Simulation summary

crystal; symmetry; functional; remark; formation energy [eV per atom]
SrAl2SnO6; Imm2, no. 44; r2SCAN meta-GGA; doubtful: it includes the strain energy of another functional's geometry; -2.79